Calculated properties

indium gallium zinc oxide (InGaZnO₄) (P2/m, #10), point defect S_O, Ga and Zn ordered in rows, charge 0, on the O site with 1 Ga at 1.94 Å and 3 In at 2.21 to 2.23 Å, atom: O with 2 Ga at 1.92 to 1.93 Å and 2 Zn at 2.03 Å, 4.2 Å from the defect by r2SCAN ΔSCF (remark: such values missed their lab check) → core-level O 1s binding-energy shift (relative to the same site in the perfect crystal) 0.27 eV, core-level O 1s binding-energy shift (relative to the mean over O's sites in the perfect crystal) 0.34 eV, initial-state part of the O 1s shift (relative to the same site in the perfect crystal) 0.23 eV, final-state (screening) part of the O 1s shift (relative to the same site in the perfect crystal) 0.04 eV